First-principles data

r2SCAN meta-GGA run on monoclinic Sc(C2H3O3N2)(OH)F [P21, no. 4], gap: HSE06, wavelength: 589, thickness: 500 finished: computed Kane energy parameter of the lowest vertical band-to-band transition = 0.02 eV
r2SCAN meta-GGA run on monoclinic LiAgTiO3 [C2/m, no. 12], gap: HSE06, wavelength: 589, thickness: 500 finished: computed Kane energy parameter of the lowest vertical band-to-band transition = 0.08 eV
r²SCAN+U run on triclinic FeMoO3 [P-1, no. 2] finished: computed Kane energy parameter of the lowest vertical band-to-band transition = 0.07 eV, birefringence value (Δn) at λ = 589 nm = 0.607, refractive index n (λ = 589 nm) = 2.31
r²SCAN+U run on FeCrO3 [R3c] finished: computed Kane energy parameter of the lowest vertical band-to-band transition = 0.04 eV, computed absorption onset relative to the band gap = 0.05 eV, birefringence value (Δn) at λ = 589 nm = 0.039, refractive index n (λ = 589 nm) = 2.78